First-principles data

Task: estimate the r²SCAN+U+rVV10 result for Mn4AsCl5 (space group No. 12).
Answer: calculated band gap 2.18 eV

Q: What does PBE give for LiNi2Cl6 (space group Fdd2)?
A: The calculated band gap is 0.35 eV.

Q: What does r²SCAN+rVV10 give for TlAg2BaTe4 (space group I4mm)?
A: The magnetic moment is 0.00 μB/atom.

Task: estimate the r2SCAN result for Ba4Cu2ZnMoO10 (space group No. 42).
Answer: spin polarisation of a current along its best direction 0.0 %, largest altermagnetic splitting 0.00 eV and mean altermagnetic splitting 0.000 eV

Task: estimate the PBEsol result for Eu2Ni3Ir (space group No. 194).
Answer: energy to lift an f electron into the empty bands, in the Hubbard-I limit 6.0 eV

Q: What does r²SCAN+U+rVV10 give for AgFe2Cl7 (space group No. 15)?
A: The density is 3.59 g/cm³ and the energy above competing phases is 47 meV/atom.

Q: What does r2SCAN give for CsScCl3 (space group No. 194)?
A: The formation energy is -2.30 eV/atom.

Task: estimate the r²SCAN+U result for ferric oxide (Fe2O3) (space group No. 5).
Answer: magnetisation 0.26 T and lead of parallel spins over the best other order -250.4 meV per magnetic atom
Experiment gives Fe2O3 (γ) a saturation magnetisation of 0.524 T (298 K).

Task: estimate the r2SCAN result for RbNiCrF6 (space group No. 216).
Answer: magnetic moment 0.56 μB/atom

Q: What does r2SCAN give for Ho2CuGe4O12 (space group No. 2)?
A: The formation energy is -2.30 eV/atom.

Task: estimate the r2SCAN result for L12 LuAl3.
Answer: magnetic moment 0.00 μB/atom

Task: estimate the r2SCAN result for Ti3Ni2Si (space group No. 227).
Answer: density 5.83 g/cm³, energy above competing phases 0 meV/atom, cohesive energy 5.27 eV/atom and states at Fermi level 0.61 per eV per atom

Task: estimate the r2SCAN result for Mg3Pd2Bi (space group P4/mmm).
Answer: density 7.07 g/cm³, energy above competing phases 74 meV/atom, cohesive energy 3.10 eV/atom and states at Fermi level 0.37 per eV per atom

Task: estimate the r2SCAN result for V3NiH8 (space group No. 221).
Answer: formation energy -0.18 eV/atom

Task: estimate the r2SCAN result for ScIrAl (space group No. 189).
Answer: density 8.56 g/cm³, energy above competing phases 58 meV/atom, cohesive energy 5.92 eV/atom and states at Fermi level 0.65 per eV per atom

Task: estimate the r2SCAN result for KMnBe3As3 (space group P4mm).
Answer: formation energy -0.38 eV/atom